Simulation summary

aqueous [MnCl(OH)(H2O)4]⁺, octahedral, quintet; B3LYP-D4/C-PCM with 12 explicit outer waters; ⟨d(Mn–Cl)⟩: 2.285 Å; mean bond length ⟨Mn–OH⟩: 1.873 Å; Mn–water bond distance (avg.): 2.137 Å; no. of H-bonds donated to outer H₂O: 8; total number of HBs accepted from the outer solvating waters: 4